## Li2Rb2SiO4 (P-1, no. 2), F_O, site 2i at 0.23 0.21 0.9
r2SCAN with HSE06 band edges results
number of unpaired electrons per defect of charge +1: 0.00
number of unpaired electrons per defect of charge 0: 1
number of unpaired electrons per defect of charge -1: 0.00

## Al7Sr6O16F (I-42d, no. 122), Cl_O, site 16e at 0.07 0.19 0.31
r2SCAN with HSE06 band edges results
number of unpaired electrons per defect of charge +1: 0.00
number of unpaired electrons per defect of charge 0: 1
number of unpaired electrons per defect of charge -1: 0.00